amorphous InGaZnO4 of low density (4.75 g/cm³), In atom (bonded to 6 O; 2.78 Å from the defect) at interstitial H (charge +1; as a hydroxyl; nearest metals In at 2.8 Å, In at 2.8 Å, Ga at 2.8 Å, In at 2.9 Å and Ga at 2.9 Å) by LAK on r²SCAN geometries (remark: such values missed their lab check, which had only other elements; a learned potential made the glass) -> C_Q(¹¹⁵In) 216 MHz